Simulation summary

Task: estimate the DFT-r2SCAN result for Sc2W5Be4C9 in R-3m.
Answer: calculated VBM–CBM gap 0.00 eV

Task: estimate the DFT-r2SCAN result for Fe3Rh7 in Cmmm.
Answer: energy gain of the FM state over the most stable alternative spin configuration -13 meV per magnetic atom

Task: estimate the DFT-PBE result for MnP-type tungsten monophosphide in Pnma.
Answer: formation enthalpy -0.39 eV atom⁻¹

Q: What does G0W0@r²SCAN give for CsN3 in C2/m?
A: The calculated smallest vertical QP gap minus fundamental QP gap (G₀W₀ without e–h interaction) is 0.18 eV.

Task: estimate the DFT-r2SCAN result for MnThN2 in P3121.
Answer: volume per atom 14.3 Å^3/atom

Task: estimate the r²SCAN+U result for CdVF4 in P21/c (remark: the magnetic order is undecided).
Answer: magnetic moment 0.50 Bohr magnetons per atom

Task: estimate the DFT-r2SCAN result for Zr5Fe2H12 in Cmmm.
Answer: magnetic moment 0.00 Bohr magnetons per atom

Task: estimate the DFT-r2SCAN result for CsRbTa2O6 in C2/m.
Answer: volume per atom 17.2 Å^3/atom

Task: estimate the DFT-r2SCAN result for LiLuSi in P-62m (spin-restricted).
Answer: formation enthalpy -0.63 eV atom⁻¹

Task: estimate the r²SCAN+rVV10 result for LaBi2O4I in P4/mmm.
Answer: crystallographic density Dx 8.05 g cm⁻³, energy above the convex hull of competing phases -66 meV atom⁻¹ and cohesive energy 4.88 eV atom⁻¹

Task: estimate the DFT-PBE result for Ba2NdBiO6 in C2/m.
Answer: crystallographic density Dx 7.02 g cm⁻³ and energy above the convex hull of competing phases -62 meV atom⁻¹

Task: estimate the DFT-HSE06 result for ordered WSe0.5S1.5 in P-6m2.
Answer: calculated VBM–CBM gap 1.42 eV